DFT results

Ba3LaO4 (I4/mmm), (100) face, thickness t = 5.4 Å by r2SCAN+D4 → calculated band gap 0.00 eV
Hf2Nb2CN3 (P2/m) by PBEsol+DMFT → calculated band gap 0.00 eV
LaPd6Te2 (I4mm), (100) face, thickness t = 6.2 Å by HSE06 → calculated band gap 0.00 eV
Sc3Mn2IrGe3 (Amm2) by vdW-DF-cx → calculated band gap 0.00 eV
Y2C3N6 (C2/m) by HSE06 → calculated band gap 3.51 eV
MnCoFe6Pt2Ni6 (Cm) by HISS → calculated band gap 0.00 eV
Ba5Ca (P-62m), (10-10) surface, 19.1 Å film by HSE06 → calculated band gap 0.00 eV
Ti2Pt, (100)-oriented slab, ≈8 Å thick, Pt → Rh substitution at the outermost Pt sites by HSE06 → calculated band gap 0.00 eV
Ti3Ir2Pt (P4/mmm), (101) surface, 11.1 Å film by rev-vdW-DF2 → calculated band gap 0.00 eV
Ba8Pt3Pd2 (C2/m), (110) surface, 7.6 Å film by HSE06 → calculated band gap 0.00 eV
MgBeSn2As4 (I-4), (100) face, thickness t = 11.6 Å by PBEsol → calculated band gap 0.64 eV
Ni4Zn3Ge (I4/mmm), (100) face, thickness t = 3.8 Å by HSE06 → calculated band gap 0.00 eV